Computed values

the barium nickel zinc bromide BaNiZnBr₆ [#149] was studied in DFT-HSE06, where its E_f equals -1.46 eV per atom.

Cd2MnI5Cl [Cm] (+3% uniaxial strain along [100]) was studied in r2SCAN+rVV10, where its average volume per atom equals 34.2 Å³ per atom.